Mg5Ga3 (P-31m) by DFT (r2SCAN) => imaginary part of the interband dielectric function averaged over 800–2500 nm 69.1, average 700–1350 nm optical absorption per particle volume for a small spherical nanoparticle in water 1.7 μm² per μm³, average 400–700 nm optical absorption per particle volume for a small spherical nanoparticle in water 6.9 μm² per μm³
tetragonal YC2 by r2SCAN+rVV10 => imaginary part of the interband dielectric function averaged over 800–2500 nm 1.0, average 700–1350 nm optical absorption per particle volume for a small spherical nanoparticle in water 1.2 μm² per μm³, average 400–700 nm optical absorption per particle volume for a small spherical nanoparticle in water 81.2 μm² per μm³
GaTi2N MAX phase by DFT (r2SCAN) => imaginary part of the interband dielectric function averaged over 800–2500 nm 28.9, average 700–1350 nm optical absorption per particle volume for a small spherical nanoparticle in water 5.1 μm² per μm³, average 400–700 nm optical absorption per particle volume for a small spherical nanoparticle in water 14.2 μm² per μm³
VScC2 (R-3m) by DFT (r2SCAN) => imaginary part of the interband dielectric function averaged over 800–2500 nm 34.6, average 700–1350 nm optical absorption per particle volume for a small spherical nanoparticle in water 5.8 μm² per μm³, average 400–700 nm optical absorption per particle volume for a small spherical nanoparticle in water 14.6 μm² per μm³
ZrSiSe (P4/nmm) by DFT (r2SCAN) => imaginary part of the interband dielectric function averaged over 800–2500 nm 22.3, average 700–1350 nm optical absorption per particle volume for a small spherical nanoparticle in water 7.3 μm² per μm³, average 400–700 nm optical absorption per particle volume for a small spherical nanoparticle in water 10.9 μm² per μm³
Sn2Sb12P7 (P-3) by DFT (r2SCAN) => imaginary part of the interband dielectric function averaged over 800–2500 nm 56.7, average 700–1350 nm optical absorption per particle volume for a small spherical nanoparticle in water 3.4 μm² per μm³, average 400–700 nm optical absorption per particle volume for a small spherical nanoparticle in water 11.1 μm² per μm³
B20 NiSi (P213) by DFT (r2SCAN) => imaginary part of the interband dielectric function averaged over 800–2500 nm 43.2, average 700–1350 nm optical absorption per particle volume for a small spherical nanoparticle in water 3.8 μm² per μm³, average 400–700 nm optical absorption per particle volume for a small spherical nanoparticle in water 16.9 μm² per μm³
SrPd2Sb2 (P4/nmm) by DFT (r2SCAN) => imaginary part of the interband dielectric function averaged over 800–2500 nm 34.9, average 700–1350 nm optical absorption per particle volume for a small spherical nanoparticle in water 5.9 μm² per μm³, average 400–700 nm optical absorption per particle volume for a small spherical nanoparticle in water 30.3 μm² per μm³